Calculations on a (120) slab of Cu8ScGa7O16 (#12) with r2SCAN yield a surface energy of 0.83 J/m².
Calculations on a (311) slab of mercury indium sulfide thiospinel with r2SCAN yield a surface energy of 0.48 J/m².
Calculations on the (001) surface of Er3Zn7Ga4 (C2/m) with r2SCAN yield a surface energy of 1.24 J/m².
Calculations on the (20-21) surface of MgAu2Ga (P63/mmc) with r2SCAN+rVV10 yield a surface energy of 1.27 J/m².
Calculations on a (133) slab of Mg2Cu (#70) with r2SCAN yield a surface energy of 1.07 J/m².
Calculations on a (101) slab of ZnIn2SnAs4 (#121) with r2SCAN+rVV10 yield a surface energy of 0.82 J/m².
Calculations on the (110) surface of Mg4ZnSe5 (Cmc21) with r2SCAN+rVV10 yield a surface energy of 0.58 J/m².
Calculations on a (11-21) slab of ZrMoP (#189) with r2SCAN yield a surface energy of 2.25 J/m².
Calculations on a (230) slab of MgAl2GeN4 (#31) with r2SCAN+rVV10 yield a surface energy of 2.34 J/m².
With r2SCAN, we obtain for the (001) surface of YMnB (P4/nmm) a surface energy of 0.86 J/m².
With r2SCAN, we obtain for a (110) slab of Ti5O (#15) a surface energy of 2.26 J/m².
Calculations on a (010) slab of LaIrIn2 (#63) with r2SCAN yield a surface energy of 0.90 J/m².
Calculations on a (10-17) slab of dolomite-type MnSn(BO3)2 with r2SCAN+U yield a surface energy of 1.01 J/m².
Calculations on a (111) slab of Sr2Cu3O5 (#65) with r2SCAN yield a surface energy of 0.98 J/m².
Calculations on the (103) surface of CuHgSe2 (I-42d) with r2SCAN yield a surface energy of 0.34 J/m².
With r2SCAN+rVV10, we obtain for a (11-20) slab of LiSnBr3 (#161) a surface energy of 0.23 J/m².